[r2SCAN] Sr3Ca4Au4 in Immm: energy of formation = -0.64 eV/atom
[r²SCAN shifted to the HSE06 gap] BaCu(CO3)F2 in P63/m: refractive index at 589 nm (across c) = 1.73, refractive index at 589 nm (along c) = 1.61